4H-SiC (#186), Au dopant on a C site, polytype 4H, site C_h, q = +3, N_def = 1E20 cm^-3, carrier scattering excluded | HSE06 (partly with r2SCAN force constants) + T-matrix and Boltzmann transport (remark: the same calculation in r2SCAN missed its lab check on dopants that give free carriers; the defect's scattering is probably a little low; from a small supercell, whose images affect the defect strongly) | ⟨τph-def⁻¹⟩ at 2 THz (IFC perturbation only) 0.43 ns⁻¹ | ⟨τph-def⁻¹⟩ at 3 THz (IFC perturbation only) 3.0 ns⁻¹ | ⟨τph-def⁻¹⟩ at 4 THz (IFC perturbation only) 30 ns⁻¹ | ⟨τph-def⁻¹⟩ at 6 THz (IFC perturbation only) 72 ns⁻¹ | ⟨τph-def⁻¹⟩ at 8 THz (IFC perturbation only) 110 ns⁻¹ | ⟨τph-def⁻¹⟩ at 12 THz (IFC perturbation only) 110 ns⁻¹